[r²SCAN] Hf2ZrNiCu2Ga3 (space group Amm2): plasma frequency = 2.73 eV, root-mean-square Fermi velocity = 3.65 ×10⁵ m/s, ρλ = 25.5 ×10⁻¹⁶ Ω m², smallest principal plasma frequency = 1.93 eV, largest intraband plasma frequency = 3.77 eV, product of bulk resistivity and mean free path (ρ0λ) along the optimal axis = 13.6 ×10⁻¹⁶ Ω m²
[r²SCAN] monoclinic CaNiAl3 (space group P21/m): plasma frequency = 4.52 eV, root-mean-square Fermi velocity = 5.78 ×10⁵ m/s, ρλ = 15.3 ×10⁻¹⁶ Ω m², smallest principal plasma frequency = 3.31 eV, largest intraband plasma frequency = 5.92 eV, product of bulk resistivity and mean free path (ρ0λ) along the optimal axis = 9.77 ×10⁻¹⁶ Ω m²
[r²SCAN] hexagonal Nb3AlB8 (space group P6/mmm): plasma frequency = 5.80 eV, root-mean-square Fermi velocity = 6.79 ×10⁵ m/s, ρλ = 10.5 ×10⁻¹⁶ Ω m², smallest principal plasma frequency = 4.75 eV, largest intraband plasma frequency = 6.26 eV, product of bulk resistivity and mean free path (ρ0λ) along the optimal axis = 8.87 ×10⁻¹⁶ Ω m²
[r²SCAN] monoclinic FeTi5N6 (space group C2/m): plasma frequency = 4.51 eV, root-mean-square Fermi velocity = 4.34 ×10⁵ m/s, ρλ = 11.3 ×10⁻¹⁶ Ω m², smallest principal plasma frequency = 3.73 eV, largest intraband plasma frequency = 4.98 eV, product of bulk resistivity and mean free path (ρ0λ) along the optimal axis = 9.18 ×10⁻¹⁶ Ω m²
[r²SCAN] monoclinic Pt3AuB (space group C2/m): plasma frequency = 5.69 eV, root-mean-square Fermi velocity = 7.66 ×10⁵ m/s, ρλ = 12.4 ×10⁻¹⁶ Ω m², smallest principal plasma frequency = 5.08 eV, largest intraband plasma frequency = 6.22 eV, product of bulk resistivity and mean free path (ρ0λ) along the optimal axis = 10.5 ×10⁻¹⁶ Ω m²
[r²SCAN] monoclinic FeRhP6 (space group C2/m): plasma frequency = 0.68 eV, root-mean-square Fermi velocity = 2.19 ×10⁵ m/s, ρλ = 248 ×10⁻¹⁶ Ω m², smallest principal plasma frequency = 0.63 eV, largest intraband plasma frequency = 0.72 eV, product of bulk resistivity and mean free path (ρ0λ) along the optimal axis = 210 ×10⁻¹⁶ Ω m²
[r²SCAN+rVV10] monoclinic ZrTaTe4 (space group C2/m): plasma frequency = 3.59 eV, root-mean-square Fermi velocity = 5.60 ×10⁵ m/s, ρλ = 22.2 ×10⁻¹⁶ Ω m², smallest principal plasma frequency = 1.46 eV, largest intraband plasma frequency = 4.32 eV, product of bulk resistivity and mean free path (ρ0λ) along the optimal axis = 15.3 ×10⁻¹⁶ Ω m²
[r²SCAN] hexagonal Sc10Ga3Bi3 (space group P-62m): plasma frequency = 1.54 eV, root-mean-square Fermi velocity = 1.92 ×10⁵ m/s, ρλ = 42.4 ×10⁻¹⁶ Ω m², smallest principal plasma frequency = 1.33 eV, largest intraband plasma frequency = 1.64 eV, product of bulk resistivity and mean free path (ρ0λ) along the optimal axis = 39.7 ×10⁻¹⁶ Ω m²
[r²SCAN] orthorhombic Pd2Pt7CuSb2 (space group Cmmm): plasma frequency = 3.27 eV, root-mean-square Fermi velocity = 3.16 ×10⁵ m/s, ρλ = 17.3 ×10⁻¹⁶ Ω m², smallest principal plasma frequency = 3.06 eV, largest intraband plasma frequency = 3.41 eV, product of bulk resistivity and mean free path (ρ0λ) along the optimal axis = 15.5 ×10⁻¹⁶ Ω m²
[r²SCAN] trigonal Sr2NiZn6 (space group P-3m1): plasma frequency = 4.46 eV, root-mean-square Fermi velocity = 5.77 ×10⁵ m/s, ρλ = 15.2 ×10⁻¹⁶ Ω m², smallest principal plasma frequency = 4.24 eV, largest intraband plasma frequency = 4.57 eV, product of bulk resistivity and mean free path (ρ0λ) along the optimal axis = 14.6 ×10⁻¹⁶ Ω m²
[r²SCAN] monoclinic Sr2Fe2Si2C (space group C2/m): plasma frequency = 2.57 eV, root-mean-square Fermi velocity = 2.98 ×10⁵ m/s, ρλ = 24.3 ×10⁻¹⁶ Ω m², smallest principal plasma frequency = 1.47 eV, largest intraband plasma frequency = 3.42 eV, product of bulk resistivity and mean free path (ρ0λ) along the optimal axis = 14.5 ×10⁻¹⁶ Ω m²
[r²SCAN] monoclinic Ba3Ga2Si4 (space group C2/m): plasma frequency = 3.31 eV, root-mean-square Fermi velocity = 5.44 ×10⁵ m/s, ρλ = 25.3 ×10⁻¹⁶ Ω m², smallest principal plasma frequency = 1.87 eV, largest intraband plasma frequency = 4.28 eV, product of bulk resistivity and mean free path (ρ0λ) along the optimal axis = 15.6 ×10⁻¹⁶ Ω m²
[r²SCAN] Ba3SrAu (space group Cm): plasma frequency = 1.21 eV, root-mean-square Fermi velocity = 2.02 ×10⁵ m/s, ρλ = 75.0 ×10⁻¹⁶ Ω m², smallest principal plasma frequency = 0.91 eV, largest intraband plasma frequency = 1.37 eV, product of bulk resistivity and mean free path (ρ0λ) along the optimal axis = 62.8 ×10⁻¹⁶ Ω m²
[r²SCAN] hexagonal Y3PdCd3Ge2 (space group P-62m): plasma frequency = 2.61 eV, root-mean-square Fermi velocity = 4.66 ×10⁵ m/s, ρλ = 36.0 ×10⁻¹⁶ Ω m², smallest principal plasma frequency = 2.07 eV, largest intraband plasma frequency = 3.44 eV, product of bulk resistivity and mean free path (ρ0λ) along the optimal axis = 21.8 ×10⁻¹⁶ Ω m²
[r²SCAN] tetragonal SrAgSn3 (space group I4mm): plasma frequency = 4.93 eV, root-mean-square Fermi velocity = 10.0 ×10⁵ m/s, ρλ = 22.6 ×10⁻¹⁶ Ω m², smallest principal plasma frequency = 2.09 eV, largest intraband plasma frequency = 5.85 eV, product of bulk resistivity and mean free path (ρ0λ) along the optimal axis = 16.8 ×10⁻¹⁶ Ω m²
[r²SCAN] Ag3Ga8Al2 (space group C2/m): plasma frequency = 5.69 eV, root-mean-square Fermi velocity = 8.34 ×10⁵ m/s, ρλ = 13.6 ×10⁻¹⁶ Ω m², smallest principal plasma frequency = 5.09 eV, largest intraband plasma frequency = 6.46 eV, product of bulk resistivity and mean free path (ρ0λ) along the optimal axis = 11.0 ×10⁻¹⁶ Ω m²